Calculated properties

Ti3W2 (R-3m, No. 166) by r2SCAN → calculated energy gap 0.00 eV